compound	space group	case	method	ionization energy [eV]
barium scandium gold selenide (BaScAuSe3)	P21/m	(010) surface plane, 6.1 Å film	r2SCAN	4.6
Cs2WO2F4	C2/m	(010) surface, 6.1 Å film	r2SCAN	5.6
CsH2N	-	slab cut parallel to the (110) plane, about 10 Å thick (on the ordered crystal's own axes), with Li for the outermost H	HSE06	1.7
At	-	sheet	r2SCAN	5.9
layered hexagonal MgMoN2 (11-20) surface	-	4.3 Å film	HSE06	4.2
SrAlSiH	-	(11-20) film, about 8 Å thick, with Cl for the outermost H	HSE06	4.6
Cu2HfS3	P21/m	(100) surface, 6.0 Å film	HSE12s+SOC	5.6
thallium zirconium bromide (Tl2ZrBr6)	C2/m	(001) surface plane, 12.2 Å film	r2SCAN	6.9
ordered Cd0.2Zn0.8Se0.4Te0.6 (010) surface	Cm	8.5 Å film	PBEsol	5.4
ordered Mg0.2Cd0.4Hg0.4S (100) surface	I-4m2	6.2 Å film	LDA	5.7
calcium magnesium sulfide (CaMg2S3)	P-3m1	(10-10) surface plane, 9.8 Å film	HSE06	4.9
Zn4STe3	I-42m	(100) surface, 14.7 Å film	PBEsol+D3	4.7
Sr2MgBi2 intermetallic	Cmc21	(100) surface plane, 4.9 Å film	HSE06	4.0
ordered Si0.5Sn0.5 (001) surface	Fmmm	5.5 Å film, hydrogen-capped	PBEsol	4.9
Bi2S2Se (010) surface	Immm	8.3 Å film	HSE06	5.7
GaAl2Sb3	Cc	(010) surface, 6.5 Å film	LDA	5.0
ordered GaP0.6As0.4 (100) surface	Imm2	7.8 Å film	HISS	5.9
BeZn3SeTe3 (010) surface	Cm	8.3 Å film	vdW-DF3-opt1	5.5
silver gallium telluride (AgGaTe2)	P21/c	(010) surface plane, 4.1 Å film	HSE06	5.9
ordered WSe0.5Te1.5	P2/m	isolated sheet, 2 layers	rVV10	4.6
ordered Cd0.75Hg0.25O (010) surface	Pmn21	12.7 Å film	HSE06	6.5
B5As3Sb2 (100) surface	C2	11.7 Å film	PBEsol	5.2
yttrium nickel fluoride (Y2NiF8)	C2/m	(110) surface plane, 11.0 Å film	r2SCAN	5.6
Hg2ZnS3	Cmc21	(010) surface, 10.5 Å film	HSE06	6.2
scandium selenide (Sc2Se3)	R-3m	isolated sheet, 1 layer	HSE06+D3	7.0
Cu2GeO3 (010) surface	Cc	10.6 Å film	r2SCAN	6.2
zirconium titanium tin sulfide (ZrTiSnS6)	-	isolated sheet	PBEsol	6.4
potassium lanthanum bromide (K3LaBr6)	R-3	(11-20) surface plane, 12.4 Å film	r2SCAN	6.3
scandium sulfide (Sc2S3)	-	isolated sheet	TPSS	7.1
Bi2Se2Te (100) surface	Immm	12.7 Å film	LDA	5.4
cesium magnesium bromide (CsMgBr3)	P63/mmc	(10-10) surface plane, 19.6 Å film	PBEsol+D3(BJ)	5.6
magnesium vanadium nitride (MgVN2)	R-3m	(10-10) surface plane, 6.7 Å film	r²SCAN+D3(BJ)-ATM	4.4